{"compound": "elemental tantalum", "space_group": "Im-3m", "system": "Fe_i diffusion", "method": "RPBE on r2SCAN geometries", "remark": "not checked against measurements", "dissolution energy of Fe at the rate-limiting saddle point (reference: bulk iron) [eV]": 2.80}
{"compound": "WSi2", "space_group": "I4/mmm", "system": "Nb migration by the interstitial mechanism", "method": "PBEsol on r2SCAN geometries", "remark": "not checked against measurements; may not be converged with the cell's size", "dissolution energy of Nb at the rate-limiting saddle point (reference: bulk niobium) [eV]": 9.53}
{"compound": "zirconium boride", "space_group": "P6/mmm", "system": "Be_i diffusion", "method": "PBEsol on r2SCAN geometries", "remark": "not checked against measurements; may not be converged with the cell's size", "dissolution energy of Be at the rate-limiting saddle point (reference: bulk beryllium) [eV]": 7.04}
{"compound": "tantalum(III) nitride", "space_group": "P-62m", "system": "Be_i diffusion", "method": "RPBE on r2SCAN geometries", "remark": "not checked against measurements; may not be converged with the cell's size", "dissolution energy of Be at the rate-limiting saddle point (reference: bulk beryllium) [eV]": 5.59}